A Zn atom (bonded to 4 O; 3.67 Å from the defect) at an O vacancy (charge +2; the missing O was bonded to 3 In; nearest metals In at 2.3 Å, In at 2.4 Å, In at 3.0 Å, Ga at 3.5 Å and In at 3.6 Å) in a-InGaZnO$_{4}$ at a low density of 5.53 g/cm³ was studied in DFT-r2SCAN (remark: such values missed their lab check; a learned potential made the glass; includes a lasting rearrangement of the glass), where its nuclear quadrupole coupling constant C_Q of ⁶⁷Zn equals -29.9 MHz and its η (EFG) equals 0.87.